DFT results

Q: What does HSE06 give for Bi(TeO3)I (100) [P21/c] (terminated by I over Te, from the bulk band edges)?
A: The conduction band minimum below the vacuum level is 3.51 eV.

Task: estimate the r2SCAN+rVV10 result for the (110) surface of AgCuIn2Se4 [I-4] (ending in Se over AgIn, from the bulk band edges).
Answer: conduction band minimum below the vacuum level 5.17 eV

Task: estimate the r2SCAN result for Cr4GeS8 (110) [F-43m] (terminated by S (out of CrS2) over CrS (out of CrS2) and Cr2GeS4, from the bulk band edges).
Answer: conduction band minimum below the vacuum level 5.41 eV

Task: estimate the r2SCAN result for the (010) surface of Ge(SO3)2 [P21/c] (ending in O over O, S, O and Ge, from the bulk band edges).
Answer: conduction band minimum below the vacuum level 5.93 eV

Q: What does r2SCAN+rVV10 give for CdSb2 (100) [I4122] (terminated by 2 Sb over Sb, from the bulk band edges)?
A: The conduction band minimum below the vacuum level is 4.86 eV.

Task: estimate the HSE06 result for Ba2SnS4 (010) [P21/c] (terminated by S over S, from the bulk band edges).
Answer: conduction band minimum below the vacuum level 3.30 eV

Q: What does HSE06 give for a (011)-oriented surface of rubidium arsenate (Rb3AsO4) [Pnma] (terminated by Rb over RbO, from the bulk band edges)?
A: The conduction band minimum below the vacuum level is 0.13 eV.

Task: estimate the HSE06 result for ordered HgSn0.5Si0.5P2 (101) [I-4] (terminated by a half layer of P over Hg, from the bulk band edges).
Answer: conduction band minimum below the vacuum level 4.74 eV